{"compound": "4H-SiC", "space_group": "P6₃mc", "system": "Ca atom occupying a Si lattice site, 4H polytype, charge +1, spin 3/2, on the quasi-cubic site of Si, about Cs symmetry, nucleus: Si with 4 C at 1.86 to 1.89 Å, 1.86 Å from the atom with the most spin, mean of 6 alike", "method": "HSE06", "remark": "a state with opposed spins is lower; the ground state is unsure; the isotropic part lacks core polarization", "²⁹Si principal hyperfine coupling constant (smallest in magnitude) [MHz]": 9.09, "median-magnitude eigenvalue of A(²⁹Si) [MHz]": 9.21, "silicon-29 hyperfine interaction along the principal axis of strongest coupling [MHz]": 9.60}
{"compound": "Si", "system": "pair made of a Ge substitutional and a S substitutional, charge +1, spin 1/2, about C3v symmetry, nucleus: Si with 4 Si at 2.35 to 2.36 Å, 7.97 Å from the atom with the most spin, mean of 3 alike", "method": "HSE06", "remark": "the isotropic part lacks core polarization", "²⁹Si principal hyperfine coupling constant (smallest in magnitude) [MHz]": -10.5, "median-magnitude eigenvalue of A(²⁹Si) [MHz]": -10.9, "silicon-29 hyperfine interaction along the principal axis of strongest coupling [MHz]": -12.2}